Simulation summary

| Crystal | Space group | System | Method | Remark | Ionization energy [eV] |
|---|---|---|---|---|---|
| bixbyite holmium oxide (110) surface | - | terminated by Ho over Ho₃O₆, from the bulk band edges | r2SCAN meta-GGA | 4f levels left out | 5.19 |
| copper(II) triflate (100) surface | P1̄, no. 2 | terminated by CS over OF, from the bulk band edges | HSE06 hybrid DFT | - | 8.34 |
| weberite-type InMgAg₂F₇ (013) surface | - | terminated by 2 F over F, from the bulk band edges | HSE06 hybrid DFT | - | 7.76 |
| Ba2P7Cl | P21/m | (001) surface, ending in P over P and Ba, from the bulk band edges | HSE06 hybrid DFT | - | 4.86 |
| Rb2SnCl6 | Fm-3m | (110) surface, ending in 2 Cl over Rb2SnCl2, from the bulk band edges | r2SCAN+rVV10 | - | 7.68 |
| SnZn₂SiAs₄ (110) surface | I4̄2m, no. 121 | terminated by half a plane of Zn over As, from the bulk band edges | HSE06 hybrid DFT | - | 4.92 |
| rhodonite (MnSiO3) | P-1 | (01-1) surface, ending in half a plane of O over Mn (out of MnO), O (out of MnO), half a plane of O and Si, from the bulk band edges | r2SCAN+U | - | 6.30 |
| Li2MnSiO4 | Pmn21 | (120) surface, ending in Li over MnO, O and LiO, from the bulk band edges | HSE06 hybrid DFT | - | 5.59 |
| BiAuCaSr (331) surface | F4̄3m, no. 216 | terminated by half a plane of Au over Sr, from the bulk band edges | r2SCAN+rVV10 | - | 3.10 |
| CuCo(PO4)2 | P21/m | (10-1) surface, ending in 3 O over Co, from the bulk band edges | HSE06 hybrid DFT | - | 9.23 |
| VCu₃Te₃S (101̄1) surface | R3m, no. 160 | terminated by half a plane of Cu over Te, from the bulk band edges | r2SCAN meta-GGA | - | 4.28 |
| zinc-blende manganese selenide (100) surface | - | terminated by half a plane of Mn over Se, from the bulk band edges | HSE06 hybrid DFT | - | 8.02 |